Calculated properties

formula & space group & system & functional & result \\
\hline
cubic ZnS (zinc sulfide) & F-43m & N_S at the Zn core of the 30° Shockley partial dislocation, Burgers vector 1/6⟨112⟩, line along ⟨110⟩, glide plane (111), core structure: glide set, unreconstructed, one defect per 15.2 Å of line & r²SCAN & d_NN(N) at the dislocation core, q = -1 1.88 Å; Löwdin charge on N at the dislocation core in charge state -1 -1.65 e; distance of the lowest-energy site from the dislocation core centre, charge state -1 2.4 Å; excess Voronoi volume of its most stable site in the clean dislocation core, for charge state -1 -1.8 % \\
cubic BAs (boron arsenide) & F-43m & N_As at the B core of the 90° Shockley partial dislocation, Burgers vector 1/6⟨112⟩, line along ⟨110⟩, glide plane (111), core structure: glide set, with the double-period reconstruction, one defect per 13.5 Å of line & r²SCAN & d_NN(N) at the dislocation core, q = 0 1.54 Å; Löwdin charge on N at the dislocation core in charge state 0 -0.41 e; distance of the lowest-energy site from the dislocation core centre, charge state 0 2.6 Å; excess Voronoi volume of its most stable site in the clean dislocation core, for charge state 0 -1.4 % \\
cubic W (tungsten) & Im-3m & N interstitial at a ⟨100⟩ edge dislocation, b = ⟨100⟩, line direction ⟨011⟩, slip plane (011), defect spacing of 8.9 Å along the line & PBEsol & N nearest-neighbour distance at the dislocation core 1.98 Å; Löwdin charge on N at the dislocation core -0.57 e; lowest-energy site to core center distance 1.8 Å; excess Voronoi volume of its most stable site in the clean dislocation core 14.2 % \\
SiC & P63mc & N on Si's site at the C core of the basal 90° Shockley partial, 4H polytype, Burgers vector 1/3⟨1-100⟩, line along ⟨11-20⟩, glide plane (0001), core structure: glide set, with the double-period reconstruction, one defect per 12.3 Å of line & r²SCAN & nearest-neighbour distance of N in the bulk, charge state +1 1.67 Å; q_Löwdin(N), bulk, defect charge +1 0.05 e \\